DFT results

compound & space group & method & result \\
\hline
YAcNa2S4 & P2/m & r²SCAN+D3(BJ) & ε(0) 13.4 \\
GaSiO3 & P-31m & PBEsol & volume 11.6 Å³/atom \\